Cd7Se3Te4 in R3m, rhombohedral, Te-site Br (site 1 of 4), 1 in 12 by MS1 (remark: doubtful: it includes the strain energy of another functional's geometry) → substitution energy 0.39 eV
LiSrBi in Pnma, Ca substituting for Sr, 1 in 8 by DFT-r2SCAN → substitution energy 0.20 eV
GaBi2 in I4/mmm, tetragonal by MACE-MPA-0 (machine-learned potential) → elastic stiffness coefficient c44 13.20 GPa, Poisson's ratio (Voigt–Reuss–Hill average) 0.450
Au2Cu3Al2, (001) film, about 13 Å thick (on the ordered crystal's own axes), with In for the outermost Al by BLYP → vacuum work function 3.75 eV